Simulation summary

formula  system  method  remark  out-of-plane electric field Ez inside the film (negative if antiparallel to P) [MV/cm]
ferroelectric Pca2_1 Hf₀.₅Zr₀.₅O₂(001) film sandwiched between Ti-terminated TiN(111) electrodes under short-circuit conditions  8 cation planes thick, ordered alloy, rock-salt TiN strained to fit the film, single domain, polarization counted from cubic fluorite, with Si in place of all the outermost cations at its top interface, polarized toward the top interface  LDA on r²SCAN+rVV10 geometries  not checked against measurements; an interface reacted  -2.2